Relaxed structures from a DFT study of the etch step (*N)2(*NH)SiCl + HF(g) + H2O(g) → (*N)2SiClF···*NH2 + H2O(g) (HF adding across the Si-N back bond (to *NH), with H2O as the proton's relay) on β-Si3N4(0001) with 6.0 NH2 and 6.0 NH per nm²

They can include metastable forms, forms that only their symmetry keeps from distorting, and reference structures, such as a clean host or a free molecule. Many lattices were held, and may come from another functional. Learned potentials proposed many of the starting structures, and made any amorphous part.

A slab (1 Cl, 1 F, 46 H, 68 N, 1 O and 45 Si atoms), relaxed in r2SCAN+rVV10 with the first 60 atoms held:
162
Lattice="13.1581 0 0 -6.5791 11.3953 0 0 0 25" pbc="T T F"
H 10.907 0.976 6
H 6.859 1.361 6
H 1.971 1.461 6
H 4.328 4.775 6
H 0.28 5.159 6
H 8.55 5.26 6
H -2.251 8.573 6
H 6.859 8.958 6
H 1.971 9.058 6
H 4.546 1.866 6.36
H -0.657 2.727 6.36
H 9.269 3.005 6.359
H -2.033 5.664 6.36
H 5.922 6.525 6.36
H 2.689 6.803 6.359
H 4.546 9.463 6.36
H -0.657 10.323 6.36
H -3.89 10.602 6.359
N 8.772 0 7.197
Si 10.487 0.212 7.197
Si 7.731 1.379 7.197
Si 1.52 2.207 7.197
N -0.203 2.392 7.197
N 4.609 2.426 7.197
N 8.752 2.779 7.197
N 2.193 3.798 7.197
Si 3.908 4.011 7.197
Si 1.152 5.177 7.197
Si 8.099 6.006 7.197
N -1.97 6.225 7.197
N 6.376 6.191 7.197
N 2.173 6.577 7.197
N -4.386 7.597 7.197
Si -2.672 7.809 7.197
Si 7.731 8.975 7.197
Si 1.52 9.804 7.197
N -0.203 9.989 7.197
N 4.609 10.023 7.197
N -4.406 10.375 7.197
N 4.386 0 8.649
N 10.985 1.02 8.649
N 1.97 1.372 8.649
N 6.783 1.406 8.649
Si 5.059 1.591 8.649
Si -1.152 2.42 8.649
Si 9.251 3.586 8.649
N -2.193 3.799 8.649
N 4.406 4.818 8.649
N 0.203 5.205 8.649
N 8.549 5.171 8.649
Si -1.52 5.389 8.649
Si 5.427 6.218 8.649
Si 2.672 7.384 8.649
N 4.386 7.597 8.649
N -2.173 8.617 8.649
N 1.97 8.969 8.649
N 6.782 9.003 8.649
Si 5.059 9.188 8.649
Si -1.152 10.017 8.649
Si -3.908 11.183 8.649
N 8.772 0.002 10.124
Si 10.496 0.197 10.103
Si 7.743 1.389 10.088
Si 1.509 2.212 10.098
N -0.217 2.386 10.098
N 4.614 2.413 10.095
N 8.76 2.792 10.095
N 2.195 3.799 10.123
Si 3.914 4.002 10.101
Si 1.16 5.191 10.1
Si 8.086 6.007 10.101
N -1.961 6.213 10.093
N 6.361 6.185 10.094
N 2.184 6.589 10.094
N -4.385 7.595 10.123
Si -2.665 7.799 10.108
Si 7.737 8.982 10.101
Si 1.506 9.804 10.102
N -0.22 9.994 10.1
N 4.619 10.009 10.095
N -4.407 10.392 10.092
N 6.788 1.421 11.546
Si 5.063 1.578 11.548
N 0.217 5.211 11.55
N 1.971 8.979 11.546
N 6.793 8.998 11.548
N 10.989 1 11.559
N 1.964 1.383 11.564
Si -1.17 2.404 11.556
Si 9.253 3.611 11.551
N -2.188 3.801 11.646
N 4.421 4.792 11.558
N 8.531 5.173 11.553
Si -1.5 5.394 11.557
Si 5.423 6.204 11.56
Si 2.671 7.403 11.554
N 4.389 7.59 11.648
N -2.178 8.602 11.561
Si 5.078 9.179 11.556
Si -1.165 9.997 11.567
Si -3.918 11.186 11.556
N -2.199 11.393 11.65
Si 7.779 1.342 12.942
N 8.766 2.724 12.935
N 6.426 6.199 12.945
N -1.994 6.267 12.933
N 2.164 6.532 12.932
N -0.144 10.001 12.926
N 4.579 10.046 12.939
N -4.435 10.321 12.918
Si 10.492 0.216 13.029
Si 1.509 2.244 12.985
N -0.174 2.406 12.952
N 4.571 2.445 12.951
Si 3.896 4.032 13.02
Si 1.138 5.174 13.017
Si 8.126 6.007 13.022
Si -2.677 7.832 13.046
Si 7.717 8.951 13.016
Si 1.542 9.783 13.026
N 2.192 3.803 13.139
N 2.199 11.384 13.15
N 8.771 7.594 13.165
H 4.167 1.813 13.64
H 9.544 2.646 13.595
H -0.518 3.073 13.645
H -2.367 5.638 13.644
H 2.889 6.532 13.648
H 6.093 6.889 13.623
H 4.173 9.417 13.634
H -3.789 10.417 13.695
H -0.562 10.325 13.8
H 6.084 2.237 14.312
N 4.322 4.907 14.437
N 0.156 5.07 14.428
N 8.709 5.185 14.42
N 6.723 8.864 14.425
N 2.131 8.996 14.433
N 10.86 1.113 14.453
N 6.802 1.519 14.461
N -2.287 8.644 14.493
H 8.436 4.229 14.587
H 5.289 5.163 14.58
H -0.476 5.833 14.629
H 1.764 8.079 14.643
H 6.093 9.635 14.597
H 11.829 1.282 14.687
Cl 2.024 1.326 14.804
H -1.412 9.03 14.813
H 6.344 0.589 14.896
H 7.444 1.805 15.203
H -2.999 8.718 15.202
H 10.328 0.801 15.26
H 3.874 4.599 15.289
H 0.639 4.758 15.26
H 8.742 5.73 15.27
H 7.223 8.615 15.268
H 2.119 9.595 15.254
F -0.55 10.845 15.566
H 0.868 11.084 16.274
O 1.787 11.379 16.522
H 1.831 11.294 17.478

A slab (1 Cl, 1 F, 46 H, 68 N, 1 O and 45 Si atoms), relaxed in r2SCAN+rVV10 with the first 60 atoms held:
162
Lattice="13.1581 0 0 -6.5791 11.3953 0 0 0 25" pbc="T T F"
H 10.907 0.976 6
H 6.859 1.361 6
H 1.971 1.461 6
H 4.328 4.775 6
H 0.28 5.159 6
H 8.55 5.26 6
H -2.251 8.573 6
H 6.859 8.958 6
H 1.971 9.058 6
H 4.546 1.866 6.36
H -0.657 2.727 6.36
H 9.269 3.005 6.359
H -2.033 5.664 6.36
H 5.922 6.525 6.36
H 2.689 6.803 6.359
H 4.546 9.463 6.36
H -0.657 10.323 6.36
H -3.89 10.602 6.359
N 8.772 0 7.197
Si 10.487 0.212 7.197
Si 7.731 1.379 7.197
Si 1.52 2.207 7.197
N -0.203 2.392 7.197
N 4.609 2.426 7.197
N 8.752 2.779 7.197
N 2.193 3.798 7.197
Si 3.908 4.011 7.197
Si 1.152 5.177 7.197
Si 8.099 6.006 7.197
N -1.97 6.225 7.197
N 6.376 6.191 7.197
N 2.173 6.577 7.197
N -4.386 7.597 7.197
Si -2.672 7.809 7.197
Si 7.731 8.975 7.197
Si 1.52 9.804 7.197
N -0.203 9.989 7.197
N 4.609 10.023 7.197
N -4.406 10.375 7.197
N 4.386 0 8.649
N 10.985 1.02 8.649
N 1.97 1.372 8.649
N 6.783 1.406 8.649
Si 5.059 1.591 8.649
Si -1.152 2.42 8.649
Si 9.251 3.586 8.649
N -2.193 3.799 8.649
N 4.406 4.818 8.649
N 0.203 5.205 8.649
N 8.549 5.171 8.649
Si -1.52 5.389 8.649
Si 5.427 6.218 8.649
Si 2.672 7.384 8.649
N 4.386 7.597 8.649
N -2.173 8.617 8.649
N 1.97 8.969 8.649
N 6.782 9.003 8.649
Si 5.059 9.188 8.649
Si -1.152 10.017 8.649
Si -3.908 11.183 8.649
N 8.771 -0.001 10.123
Si 10.489 0.198 10.097
Si 7.738 1.387 10.103
Si 1.51 2.211 10.098
N -0.216 2.388 10.097
N 4.618 2.412 10.098
N 8.76 2.791 10.096
N 2.193 3.8 10.124
Si 3.915 3.998 10.1
Si 1.16 5.192 10.099
Si 8.086 6.009 10.099
N -1.964 6.213 10.092
N 6.361 6.184 10.093
N 2.177 6.594 10.096
N -4.385 7.596 10.126
Si -2.665 7.801 10.102
Si 7.738 8.985 10.103
Si 1.504 9.803 10.107
N -0.221 9.991 10.093
N 4.619 10.011 10.093
N -4.405 10.394 10.095
Si -1.171 2.404 11.548
Si -1.507 5.389 11.55
Si 5.079 9.172 11.546
N 4.386 0.002 11.65
N 10.982 1.003 11.552
N 1.964 1.383 11.563
N 6.802 1.419 11.561
Si 5.083 1.585 11.558
Si 9.246 3.603 11.553
N -2.192 3.799 11.648
N 4.407 4.799 11.554
N 0.211 5.214 11.551
N 8.537 5.179 11.557
Si 5.41 6.205 11.551
Si 2.66 7.413 11.558
N 4.381 7.591 11.639
N -2.174 8.605 11.553
N 1.951 8.982 11.561
N 6.794 8.994 11.551
Si -1.162 10.005 11.557
Si -3.911 11.19 11.559
N -0.161 2.41 12.935
N 4.57 2.464 12.934
N 8.748 2.734 12.938
N 6.411 6.214 12.935
N -2.008 6.269 12.925
N 2.166 6.531 12.936
N -0.153 10.009 12.928
N 4.581 10.042 12.92
N -4.43 10.319 12.92
Si 10.478 0.199 13.005
Si 7.73 1.359 13.03
Si 1.525 2.245 12.986
Si 3.899 4.032 13.02
Si 1.14 5.174 13.007
Si 8.106 6.02 13.006
Si -2.685 7.842 13.025
Si 7.707 8.962 13.03
N 2.189 3.811 13.147
Si 1.539 9.801 13.053
N 8.783 0.005 13.167
N 8.769 7.597 13.18
H 2.917 6.488 13.627
H 6.084 6.913 13.607
H 4.345 1.844 13.705
H 9.407 2.865 13.7
H -0.553 2.993 13.67
H -2.329 5.644 13.655
H 4.299 9.427 13.679
H -3.783 10.404 13.7
H -0.528 10.614 13.656
H 12.113 0.949 14.446
N 6.757 1.301 14.45
N 4.309 4.924 14.435
N -2.232 8.708 14.44
N 6.728 8.843 14.441
N 11.101 0.842 14.512
N 0.159 5.14 14.455
N 8.572 5.172 14.469
N 1.974 9.023 14.497
H 8.056 4.305 14.597
H 5.276 5.177 14.58
H -0.329 6.016 14.62
H 1.838 8.035 14.626
H -1.253 8.884 14.621
H 6.171 2.086 14.691
H 6.065 9.559 14.709
Cl 2.004 1.327 14.806
H 10.761 1.734 14.874
H -1.462 4.172 15.03
H 10.139 4.329 15.028
H 2.616 9.438 15.164
H 7.21 0.907 15.265
O 10.866 3.708 15.262
H 3.87 4.603 15.288
H 0.731 4.923 15.266
H 8.405 5.768 15.275
H -2.73 8.466 15.285
H 7.229 8.527 15.261
H 4.328 11.129 15.443
F 4.236 10.251 15.978
